Calculated properties

PBEsol on r2SCAN+rVV10 geometries predicts that a free-standing (110) slab of polar orthorhombic (Pca21) ZrO₂ with 4 cation layers (bulk polarization along c, pristine surfaces) (remark: not checked against measurements; it may have no barrier to the lower form; only metastable) has a surface energy σ (mean of both faces) of 1.45 J m-2, an energy measured from that of the bulk P21/c monoclinic structure of 893.2 meV per cation and a vacuum-level difference ΔE_vac between the two sides (absolute value) of 0.00 eV.
PBEsol on rescaled r2SCAN geometries gives a free-standing (111) slab, 0.71 nm thick, of Au (gold) (space group Fm3̄m, cubic) (slab of 3 atomic layers, ordered O adlayer (6.8 atoms/nm²) on the top surface, 300 K, transport along [101̄]) (remark: not checked against measurements; partly reconstructed from the ideal cut) a ballistic conductance per width G/W at -0.2 eV relative to the Fermi level of 4.49 G₀/nm, a ballistic conductance per width G/W at -0.1 eV relative to the Fermi level of 4.74 G₀/nm, a ballistic conductance per width G/W at +0.1 eV relative to the Fermi level of 4.50 G₀/nm and a ballistic conductance per width G/W at +0.2 eV relative to the Fermi level of 4.46 G₀/nm.
rev-vdW-DF2 on r2SCAN+rVV10 geometries predicts that the reaction Y-O + H2 → Y-H + H-O of one molecule with one Y-O bond in amorphous Y2O3 (at one 2.28 Å bond picked for a low product, with the attacked Y bonded to 6 O, and the leaving O to 4 Y at angles of 89°, 100° and 134° to the bond) (remark: not checked against measurements; a learned potential made the glass; the search is unsure in glasses with a metal) has a pre-reactive complex energy relative to the separated reactants (free molecule and empty glass) of 0.30 eV.
HSE06 on r2SCAN geometries gives an O atom (bonded to 3 In and 1 Zn; to 3 In without the defect; 3.28 Å from the defect) at interstitial H (charge -1; as a hydroxyl; nearest metals Ga at 2.5 Å, In at 2.7 Å, Ga at 2.7 Å, In at 2.9 Å and Ga at 3.1 Å) in amorphous phase of In-Ga-Zn-O with 3:1:1 cation stoichiometry (remark: such values missed their lab check; a learned potential made the glass; it may ionize in a larger cell; metals trap two of the electrons, and in HSE06 such forms are almost never as stable as charge +1; includes a lasting rearrangement of the glass) a NQCC C_Q for ¹⁷O of 4.31 MHz.
r2SCAN+rVV10 gives the Sb_4 cluster on α-cristobalite SiO₂(101) (2.4 OSiMe3/nm², 2.4 OH/nm²) (most stable flat-lying geometry) (remark: the flat form isn't level) a shortest Sb-Sb bond length in the cluster of 2.77 Å, a nearest-neighbor distance to a surface H atom of 3.20 Å, a sum of the Bader charges of the cluster atoms of 0.07 e, a Σm_Hirshfeld over the cluster atoms (spin only) of 0.0 μB and a cluster adhesion energy referenced to the unrelaxed gas-phase cluster in its supported shape (positive means bound) of 0.42 eV.
rev-vdW-DF2 gives Nb(CH3)3Cl2 adsorbed on Si-terminated NbSi2(10-12) precovered with 3.3 N(CH3)2 per nm² (1.53 nm² cell) (remark: the layer rearranges into a higher form than its reference, and a lower one may exist; the search may have missed a lower arrangement of the layer) an adsorbate net charge from Bader charge analysis of -1.28 e, an adsorption-induced work function change of 0.20 eV and a highest-frequency harmonic mode of the adsorbate of 3027 1/cm.
RPBE//rev-vdW-DF2 predicts that the reaction Co(Me-amd)2* + H* → Co(Me-amd)* + HMe-amd* on Co/Si-terminated CoSi(100) precovered with 10.2 H per nm² (1.56 nm² cell, HMe-amd: N,N'-dimethylacetamidine, Me-amd: N,N'-dimethylacetamidinate) (remark: the clean surface was searched harder than the layer; DFT didn't follow the whole path; the clean surface's cell may differ in width; it binds differently on the clean surface) has a ΔΔE_TS (covered − clean, each vs. gas phase) of 2.26 eV.
hybrid DFT (HSE06) gives an Ar interstitial (Arᵢ) in rhombohedral lanthanum aluminate (space group R3̄c, rhombohedral) (using elemental reference phases for the atomic chemical potentials) (remark: a lower state may be missing; not checked against measurements) a formation energy for E_F in the middle of the band gap of 10.52 eV, an equilibrium charge state for a mid-gap Fermi level of 0.00 e, a defect formation energy of the +2 charge state for E_F at the valence band edge of 5.70 eV and a defect formation energy of the 0 charge state for E_F at the valence band edge of 10.52 eV.
hybrid DFT (HSE06) gives the S–H complex (S_Si–Hᵢ) in diamond cubic silicon (global-minimum configuration found for each charge state) a relaxation volume in charge state 0 of 4.0 Å³, a slope of the defect formation energy versus biaxial strain in the (001) plane (tensile positive) for charge state 0 of -31 meV/%, a strain sensitivity of the defect formation energy under [110] uniaxial tensile stress, signed minimum over orientations (q = 0) of -21 meV/% and a strain derivative of the defect formation energy for uniaxial stress along [110] (tensile strain positive), charge state 0, maximum over defect orientations of -8 meV/%.
DFT (r2SCAN) predicts that an O atom (bonded to 1 In, 1 Ga and 1 Zn; 3.18 Å from the defect) at interstitial H (charge +1; as a hydroxyl; nearest metals Ga at 2.4 Å, In at 2.7 Å, Ga at 3.0 Å, Zn at 3.1 Å and Ga at 3.4 Å) in amorphous In-Ga-Zn oxide (In:Ga:Zn = 1:4:1) (remark: not checked against measurements; a learned potential made the glass; without the cell's charged background, about 0.2 eV higher per unit of positive charge; with the core hole its sign may differ) has an initial-state chemical shift of the O 1s binding energy from its mean in the defect-free film of -0.19 eV and an initial-state O 1s core-level binding energy shift relative to the same atom in the defect-free structure of 0.11 eV.
HSE06 on r2SCAN geometries predicts that an O atom (bonded to 3 Ga; 3.09 Å from the defect) at interstitial H (charge -1; as a hydroxyl; nearest metals Ga at 2.3 Å, Ga at 2.5 Å, Ga at 2.6 Å, Ga at 2.7 Å and Ga at 2.9 Å) in amorphous InGaO_x (In/Ga = 1/5) (remark: such values missed their lab check; a learned potential made the glass; metals trap two of the electrons, and in HSE06 such forms are almost never as stable as charge +1; includes a lasting rearrangement of the glass) has a NQCC C_Q for ¹⁷O of 4.75 MHz.
hybrid DFT (HSE06) gives Lu on Hf's site next to Sn on Hf's site in monoclinic HfO2 (space group P21/c) (charge 0, spin 1/2, about C1 symmetry, nucleus: Lu with 7 O at 2.13 to 2.39 Å, part of the defect, 4.5 Å from the atom with the most spin) a N↑ − N↓ in the atom's Voronoi cell of 0.010 electrons, a s contribution to the site's PAW-sphere spin magnetisation of 0.001 electrons, an integrated p spin density inside the atomic PAW sphere of 0.004 electrons, a d contribution to the site's PAW-sphere spin magnetisation of 0.004 electrons and an atomic f spin population ρ_f (PAW sphere) of 0.003 electrons.
collision-limit rate theory on CCSD(T)//ωB97X-D3(BJ) gives the vapor-phase ligand metathesis of ScH₂Cl with AlH₃ giving ScH₃ and AlH₂Cl (remark: not checked against measurements; no saddle was found, and the real rate may be far lower; the pair may be trapped as a complex) a decadic logarithm of an upper limit on the reaction rate constant in cm³ per molecule per second at 100 °C in the high-pressure limit of -19.5, a decadic logarithm of an upper limit on the reaction rate constant in cm³ per molecule per second at 200 °C in the high-pressure limit of -17.3, a decadic logarithm of an upper limit on the reaction rate constant in cm³ per molecule per second at 300 °C in the high-pressure limit of -15.9 and a decadic logarithm of an upper limit on the reaction rate constant in cm³ per molecule per second at 400 °C in the high-pressure limit of -14.9.
DFT (r2SCAN) gives Hf on W's site in amorphous Ru46W28N26 (mean over sites) (remark: not checked against measurements; a learned potential made the glass; only 2 sites gave a value; sites were chosen for an easy hop of the host's atom) a binding energy to a neighboring W vacancy (positive = attractive) of -0.11 eV, an E_m (hop into adjacent W vacancy) of 0.82 eV and a ΔE_a vs W self-diffusion, vacancy hop (barrier difference − binding) of -0.38 eV.
HSE06 on r2SCAN+rVV10 geometries predicts that a bilayer of boron phosphide on MoSSe (Se-Mo-S from the bottom) in AbA Bc stacking (stacking notation starts at the bottom, capitals mark anions, common in-plane lattice imposed on the layers) (remark: not checked against measurements) has a vacuum-aligned VBM at K (upper-side vacuum) of -5.481 eV, a VBM weight on layer 1 from the bottom of 2 %, a VBM weight on layer 2 from the bottom of 98 %, a conduction band minimum at K relative to the top vacuum level of -4.212 eV, a layer 1 character of the conduction-band minimum (bottom layer = 1) of 9 % and a layer 2 character of the conduction-band minimum (bottom layer = 1) of 91 %.
DFT (r2SCAN) predicts that Co at the Mo(110)/α-Al₂O₃(0001) coincidence interface with Al-terminated α-Al₂O₃ (preferred site, area per solute 0.77 nm², surface cell ratio 11:4, relative rotation 7.1°, residual Al₂O₃ strain 2.4% / -3.9%) (remark: an idealized interface, with no sites tried inside the Al2O3) has a shortest Co-O distance from the solute of 2.00 Å, a shortest Co-Mo distance from the solute of 2.37 Å, a shortest Co-Al distance from the solute of 2.41 Å, a QTAIM charge of the Co solute of -0.51 e, a μ_Hirshfeld(Co solute) of 1.57 μB and a Voronoi atomic volume of segregated Co of 13.6 Å³.